MgScAlO4 [R3m], neutral native Mg interstitial, +0.5% biaxial epitaxial strain on (0001) (ordered-phase indexing), 28-atom simulation cell, elemental phases as reference by LDA (remark: doubtful: it includes the strain energy of another functional's geometry) → E_form 4.1 eV
AgAl [P2/m], (100) surface, 8.6 Å film by PBE → work function φ 4.1 eV
CdMg2ZnS2Se2 [Cmm2] by PBEsol → direction-averaged optical dielectric constant 5.512, zero-frequency electronic refractive index (directional average) 2.348
(010) Sr2PdO3 surface [Immm], t_film = 4.0 Å by HSE06 → calculated Eg (direct) 2.111 eV